- YSbS3 (space group Pnma), (013) surface: r2SCAN meta-GGA surface energy γ 0.36 J m⁻²
- LiTiO₂ (space group P-4m2, No. 115), (110) facet: r2SCAN meta-GGA surface energy γ 0.96 J m⁻²